Crystal & Symmetry & Functional & Result \\
\hline
CrSbS4 & No. 12 & DFT-HSE06 & calculated band gap 0.9 eV \\
Rb3Ce3TiS8 & No. 166 & r2SCAN+rVV10 & nearest neighbours (Ti–S) 2.52 Å; nearest neighbours (Ce–S) 2.82 Å; nearest neighbours (Rb–S) 3.29 Å \\